First-principles data

formula; space group; case; theory; remark; result
SnCd₂Se₄; I-4; Al on the Sn site (AlSn), substitution level 1/5; DFT-r2SCAN; -; "unit-cell edge length a 5.833 angstrom; unit cell dimension c 11.74 angstrom; mean dopant–neighbour distance over the 4 closest atoms 2.405 angstrom; change in cell volume per atom -1.660 %"
In7AlP8; Fmm2; neutral P-on-In antisite (site 1 of 3), 32-atom cell, from the pure elements; MACE-MPA-0+D3(BJ) (machine-learned potential); -; E_f 1.67 eV
RbTl3Ta2S2Br10; Pmm2; -; TPSS; doubtful: it includes the strain energy of another functional's geometry; excess enthalpy over a mechanical mixture of I4mm Tl₂TaSBr₅ and I4mm Rb₂TaSBr₅ 1.351 meV atom⁻¹
GaInAuCa; Cmc2₁; -; DFT-PBEsol; -; formation energy from the elements -0.60 eV atom⁻¹
PdPtMo; Imm2; (110) surface plane, 11.2 Å slab; DFT-HSE06; -; N(E) within ~0.2 eV of EF 0.598 states/eV per atom
TaSn3S6Se2; Pm; sheet, 1 layer; optB86b-vdW; doubtful: it includes the strain energy of another functional's geometry; formation energy from the elements -0.55 eV atom⁻¹
Al₃Cu₄W; P4/mmm; (110) surface plane, 9.7 Å slab; SOGGA; -; vacuum work function 4.44 eV
AlCuF₆; R-3; (11-20) surface plane, 4.8 Å slab; DFT-r2SCAN; -; electron affinity (EA) 9.30 eV
Ti3CrN4; R-3m; (11-20) surface, 5.9 Å film; PET-OMat-S (machine-learned potential); -; surface energy 2.42 J m⁻²
LiHfZrN3; C2/m; -; DFT-PBEsol; doubtful: it relaxed to a cell whose proportions differ from the given one's by over 8%; formation energy from the elements -1.63 eV atom⁻¹
GaScY₆N₈; P2/m; neutral native N interstitial (Nᵢ), 32 atoms per supercell, pure elements as reference; SevenNet-0 (machine-learned potential); -; E_f 1.52 eV
InAg₂Y₃; P4/mmm; (101) surface plane, 3.4 Å slab; DFT-r2SCAN; -; N(E) within ~0.2 eV of EF 1.113 states/eV per atom
Ag3SiTe4; Pmn21; neutral Te vacancy (site 2 of 3), 32-atom cell, from the pure elements; DFT-r2SCAN; -; E_f 1.35 eV
MoWS₂Se₂; P3m1; Sb on the Se site (SbSe) (next to 3 Mo), substitution level 1/8; OFR2; doubtful: the moment doesn't fit the electron count, so bands are partly filled on this k-mesh; "total spin magnetic moment of the cell 0.813 μB; largest local spin magnetic moment μ_spin 0.099 μB"
HfO2; P42/nmc; (101) surface, 5.8 Å film; SevenNet-l3i5 (machine-learned potential); -; surface energy 1.01 J m⁻²
Ru₃Zr₃Ge₂Si; P-62m; -; r2SCAN+SOC; -; atomic volume 16.2 A^3/atom
Sr2GdO4; Pbam; -; DFT-PBEsol; -; net spin moment 0.86 μB/atom
beta-NbBiO₄; -; Sr on the Bi site (SrBi) (6-fold site), 25% Sr substitution; DFT-r2SCAN; -; "unit-cell edge length a 5.576 angstrom; lattice parameter b 7.758 angstrom; unit cell dimension c 7.787 angstrom; mean dopant–neighbour distance over the 6 closest atoms 2.573 angstrom; change in cell volume per atom -0.476 %"
CsKS; P4/nmm; neutral O interstitial, 24-atom cell, from the pure elements; vdW-DF-C09; doubtful: it includes the strain energy of another functional's geometry; E_f -1.80 eV
MnB₂; P6/mmm; Ga on the B site (GaB), substitution level 1/16; DFT-r2SCAN; -; "N(E) within ~0.4 eV of EF 0.159 states/eV per atom; total spin magnetic moment of the cell 0.000 μB; largest local spin magnetic moment μ_spin 3.056 μB"
MnYC₂; P6₃/mmc; (11-20) surface plane, 6.7 Å slab; HISS; -; "N(E) within ~0.2 eV of EF 0.143 states/eV per atom; spin polarization P close to the Fermi level -76.71 %"
Pd₂Si; Fm-3m; As on the Si site (AsSi), substitution level 1/8; DFT-r2SCAN; -; N(E) within ~0.4 eV of EF 0.475 states/eV per atom
TiBaO₃; C2/m; (001) surface plane, 18.1 Å slab; DFT-PBEsol; -; VBM depth below vacuum 6.27 eV
PtIrBaO₆; P312; (11-20) surface plane, 7.9 Å slab; DFT-r2SCAN; -; electron affinity (EA) 5.34 eV